Calculated properties

[vdW-DF2] EtNH2 adsorbed on bare Rh(111), coverage 1.01 per nm², intact: shortest N_ads–Rh_surf bond distance = 2.24 Å